Within PBEsol+U, the (1 0 0) face of KH<sub>2</sub>MnPO<sub>5</sub> in Pmn2<sub>1</sub>, #31 (t<sub>film</sub> = 11.3 Å) (remark: not the ground state; doubtful: it includes the strain energy of another functional's geometry) is found to have a surface energy σ of 0.49 J/m².

Neutral H in an interstitial position in In<sub>5</sub>Al<sub>2</sub>PAs<sub>6</sub> in Imm2, #44 (28-site supercell) was studied in r2SCAN (remark: doubtful: the moment doesn't fit the electron count, so bands are partly filled on this k-mesh), where its M<sub>tot</sub> per cell equals 0.667 μB and its maximum local spin moment equals 0.038 μB.

Within PBEsol, SnSi<sub>5</sub>Ge<sub>8</sub> in Cm, #8 is found to have a volume of 22.5 Å3/atom.

The (11-20) surface of Cd2ZnS2Te in P3m1 (10.4 Å film) was studied in PET-OMAD-S+D3(BJ) (machine-learned potential), where its surface energy σ equals 0.42 J/m².

Within SevenNet-0 (machine-learned potential), ScAgZnAl in F-43m, #216 is found to have a volume of 17.4 Å3/atom.

MoNi<sub>5</sub> in F-43m, #216 was studied in WC, where its electronic density of states near the Fermi level (within about 0.4 eV) equals 1.007 states/eV per atom.

Within HSE06, the (010) surface of Pb5Sn2S7 in P-1 (13.0 Å film) is found to have an ionization potential (IP) of 4.56 eV.

Nb<sub>6</sub>Mo<sub>5</sub>Co in Immm, #71 was studied in PBEsol, where its E<sub>f</sub> equals -0.11 eV/atom.

Within r2SCAN, a (110) surface slab of CrRh<sub>4</sub> (parent-cubic {210} orientation, thickness of about 13 Å, with replacement of the outermost rhodium by copper) is found to have an electronic density of states near the Fermi level (within about 0.2 eV) of 1.006 states/eV per atom, a spin polarization ratio near the Fermi energy of 25.40 % and a maximum local spin moment of 3.081 μB.

The (1 0 0) face of YbMgGe in Pnma, #62 (t<sub>film</sub> = 3.6 Å) was studied in r2SCAN, where its surface energy σ equals 0.93 J/m².

C replacing P in SrGe<sub>2</sub>P<sub>2</sub> in R-3m, #166 (1 of 14 replaced) was studied in rVV10, where its electronic density of states near the Fermi level (within about 0.4 eV) equals 0.123 states/eV per atom.

PdTl<sub>2</sub>Br<sub>4</sub>Cl<sub>2</sub> in I4/mmm, #139 was studied in PBEsol, where its largest normal-mode wavenumber at the simulation cell's Brillouin-zone center equals 340.1 cm⁻¹.

Within HSE06, the (11-20) face of Ti<sub>4</sub>C<sub>3</sub>Bi in R-3m, #166 (t<sub>film</sub> = 6.3 Å) is found to have a calculated electronic band gap of 0.00 eV.

A neutral W monovacancy in K<sub>3</sub>WS<sub>4</sub> in I-43m, #217 (32-site supercell) was studied in r2SCAN-L (remark: doubtful: the average over energy may be far from the value at the Fermi level itself, and can even change the other way), where its electronic density of states near the Fermi level (within about 0.4 eV) equals 0.448 states/eV per atom.

Within r2SCAN, an atomically thin sheet of CaGe<sub>2</sub>As<sub>2</sub> in R-3m, #166 (1L) is found to have an ionization potential (IP) of 4.68 eV.

A neutral Al monovacancy in In<sub>3</sub>AlP<sub>2</sub>As<sub>2</sub> in C2, #5 (32-site supercell) was studied in PBEsol, where its calculated widest DOS gap near the Fermi level E<sub>F</sub> equals 0.479 eV and its calculated HOMO-LUMO energy gap ΔE<sub>HL</sub> equals 0.000 eV.